{"formula": "low-density amorphous InGaZnO4 (5.53 g/cm³)", "case": "O atom (neighbours Ga at 1.89 Å (which has 4 O), Ga at 1.92 Å (5 O), Ga at 2.05 Å (5 O), Ga at 2.07 Å (6 O)), quenched structure 7, no defects, broadening of 1 eV, energy axis shifted so the ZnO peak matches experiment", "xc": "r2SCAN with a full core hole", "remark": "not checked against measurements; a learned potential made the glass", "O K-edge absorption cross section at the 1st of 2 peaks [Mb]": 1.55, "O K-edge XAS intensity at the top of peak 2 of 2 (as a cross section) [Mb]": 0.83}
{"formula": "a-InGaZnO (In:Ga:Zn = 2:3:1)", "case": "O atom (of a hydroxyl; neighbours Ga at 1.88 Å (which has 4 O), In at 2.15 Å (6 O); H at 0.988 Å; 0.99 Å from the defect) at interstitial H (charge +1; as a hydroxyl; nearest metals Ga at 2.4 Å, In at 2.5 Å, Ga at 2.5 Å, Ga at 2.8 Å and Ga at 3.0 Å), 1 eV broadening, energies calibrated against the measured ZnO peak", "xc": "r2SCAN with half a core hole", "remark": "not checked against measurements; a learned potential made the glass; includes a lasting rearrangement of the glass", "O K-edge absorption cross section at the 1st of 2 peaks [Mb]": 0.68, "O K-edge XAS intensity at the top of peak 2 of 2 (as a cross section) [Mb]": 1.41}
{"formula": "amorphous oxide of Ga and Zn in the atomic ratio 2:1", "case": "O atom (neighbours Ga at 1.81 Å (which has 4 O), Zn at 1.90 Å (4 O), Zn at 1.90 Å (4 O); 3.13 Å from the defect) at an O vacancy (charge +2; the missing O was bonded to 2 Ga and 2 Zn; nearest metals Ga at 2.1 Å, Zn at 2.2 Å, Ga at 2.4 Å, Ga at 3.5 Å and Zn at 3.5 Å), 1 eV broadening, energies calibrated against the measured ZnO peak", "xc": "LAK with a full core hole on r2SCAN geometries", "remark": "not checked against measurements; a learned potential made the glass; includes a lasting rearrangement of the glass", "cross-section at the top of the only O K-edge NEXAFS peak [Mb]": 1.23}
{"formula": "a-InGaZnO (In:Ga:Zn = 1:3:2)", "case": "O atom (neighbours Ga at 1.90 Å (which has 4 O), Zn at 2.10 Å (4 O), In at 2.22 Å (5 O), In at 2.26 Å (6 O); 2.76 Å from the defect) at an O vacancy (charge +2; the missing O was bonded to 2 In, 1 Ga and 1 Zn; nearest metals Zn at 2.2 Å, In at 2.3 Å, In at 2.3 Å, Ga at 2.9 Å and Ga at 3.2 Å), 1 eV broadening, energies calibrated against the measured ZnO peak", "xc": "LAK with a full core hole on r2SCAN geometries", "remark": "not checked against measurements; a learned potential made the glass", "O K-edge absorption cross section at the 1st of 3 peaks [Mb]": 1.02, "O K-edge XAS intensity at the top of peak 2 of 3 (as a cross section) [Mb]": 0.88, "absolute height of the 3rd of 3 oxygen K-edge absorption peaks [Mb]": 0.46}
{"formula": "a-InGaZnO (In:Ga:Zn = 10:1:1)", "case": "O atom (neighbours In at 1.97 Å (which has 5 O), In at 2.10 Å (6 O), In at 2.20 Å (5 O)), quenched structure 5, no defects, broadening of 1 eV, energy axis shifted so the ZnO peak matches experiment", "xc": "r2SCAN with half a core hole", "remark": "not checked against measurements; a learned potential made the glass", "O K-edge absorption cross section at the 1st of 3 peaks [Mb]": 0.91, "O K-edge XAS intensity at the top of peak 2 of 3 (as a cross section) [Mb]": 0.83, "absolute height of the 3rd of 3 oxygen K-edge absorption peaks [Mb]": 0.67}
{"formula": "a-InGaZnO (In:Ga:Zn = 1:3:6)", "case": "O atom (neighbours Ga at 1.86 Å (which has 4 O), Zn at 1.97 Å (5 O), Zn at 2.03 Å (4 O), Zn at 2.07 Å (4 O)), quenched structure 6, no defects, broadening of 1 eV, energy axis shifted so the ZnO peak matches experiment", "xc": "r2SCAN with half a core hole", "remark": "not checked against measurements; a learned potential made the glass", "cross-section at the top of the only O K-edge NEXAFS peak [Mb]": 1.50}
{"formula": "amorphous oxide of In and Ga in the atomic ratio 1:2", "case": "O atom (of a hydroxyl; neighbours Ga at 2.08 Å (which has 5 O), Ga at 2.13 Å (5 O), In at 2.20 Å (6 O); H at 1.000 Å; 1.0 Å from the defect) at interstitial H (charge +1; as a hydroxyl; nearest metals In at 2.5 Å, In at 2.5 Å, In at 2.7 Å, Ga at 2.7 Å and Ga at 2.7 Å), 1 eV broadening, energies calibrated against the measured ZnO peak", "xc": "r2SCAN with a full core hole", "remark": "not checked against measurements; a learned potential made the glass", "O K-edge absorption cross section at the 1st of 2 peaks [Mb]": 0.96, "O K-edge XAS intensity at the top of peak 2 of 2 (as a cross section) [Mb]": 1.50}
{"formula": "amorphous oxide of Ga and Zn in the atomic ratio 1:1", "case": "O atom (of a hydroxyl; neighbours Zn at 2.04 Å (which has 4 O), Zn at 2.08 Å (4 O), Zn at 2.15 Å (4 O); H at 0.983 Å; 0.98 Å from the defect) at interstitial H (charge +1; as a hydroxyl; nearest metals Zn at 2.4 Å, Zn at 2.5 Å, Zn at 2.5 Å, Ga at 3.0 Å and Zn at 3.0 Å), 1 eV broadening, energies calibrated against the measured ZnO peak", "xc": "LAK with a full core hole on r2SCAN geometries", "remark": "not checked against measurements; a learned potential made the glass", "cross-section at the top of the only O K-edge NEXAFS peak [Mb]": 1.72}